rhombohedral La₂Rh₂Ir₅ (R3̄m) by r2SCAN → density of states at the Fermi energy 0.83 per eV per atom
rhombohedral Sc₄CoRu₂Sn (R3̄m) by r2SCAN → density of states at the Fermi energy 0.30 per eV per atom
gupeiite (Fe₃Si) by r2SCAN → density of states at the Fermi energy 0.69 per eV per atom
rhombohedral Ta₂VSe₂S₄ (R3m) by r²SCAN+rVV10 → density of states at the Fermi energy 0.36 per eV per atom
Pt2AgB (R-3m) by r2SCAN → density of states at the Fermi energy 0.25 per eV per atom
monoclinic ordered Ba₁.₅Sr₀.₅Pt (C2/m) by r²SCAN+rVV10 → density of states at the Fermi energy 0.42 per eV per atom
orthorhombic Sr₂CuSn₃ (Fmmm) by r2SCAN → density of states at the Fermi energy 0.20 per eV per atom
monoclinic VPd₈Al₂ (C2/m) by r2SCAN → density of states at the Fermi energy 0.44 per eV per atom
orthorhombic MgRuAl₄ (Pmma) by r2SCAN → density of states at the Fermi energy 0.26 per eV per atom
orthorhombic PuRhHg (Cmcm) by r2SCAN → density of states at the Fermi energy 1.22 per eV per atom
orthorhombic V₂MoB₄ (Immm) by r2SCAN → density of states at the Fermi energy 0.37 per eV per atom
hexagonal TbPt₂Sn (P6₃/mmc) by r2SCAN → density of states at the Fermi energy 0.45 per eV per atom
monoclinic Zr₂Fe₅SiB₂ (Pm) by r2SCAN → density of states at the Fermi energy 0.39 per eV per atom
orthorhombic Ba₄AuAsO (Cmcm) by r²SCAN+rVV10 → density of states at the Fermi energy 0.32 per eV per atom
Sc3ZrCo (C2/m) by r2SCAN → density of states at the Fermi energy 0.95 per eV per atom
NaCl-type HoBi by r²SCAN+rVV10 → density of states at the Fermi energy 0.12 per eV per atom